- TiAl3 in No. 139, Cd at the Al position, energetically preferred site among the inequivalent ones: r2SCAN Cd Bader charge -1.14 e, local magnetic moment on Cd 0 μ_B, defect relaxation volume 5.6 Å³, minimum Cd-Al distance 2.74 Å, minimum Cd-Ti distance 2.92 Å
- TiC in Fm-3m, Cd migration by the interstitial mechanism: r2SCAN Bader charge on Cd in the most stable configuration -0.07 e, local magnetic moment on Cd in the most stable configuration 0 μ_B, relaxation volume Ω_rel of the lowest-energy state 22.6 Å³, shortest Cd-C distance in the lowest-energy state 2.33 Å, shortest Cd-Ti distance in the lowest-energy state 2.41 Å
- TiB2 in No. 191, Cd diffusing by the vacancy mechanism, replacing titanium, with a titanium-site vacancy as its partner: r2SCAN Bader charge on Cd in the most stable configuration 0.76 e, local magnetic moment on Cd in the most stable configuration 0 μ_B, relaxation volume Ω_rel of the lowest-energy state 5.1 Å³, shortest Cd-B distance in the lowest-energy state 2.37 Å, shortest Cd-Ti distance in the lowest-energy state 2.94 Å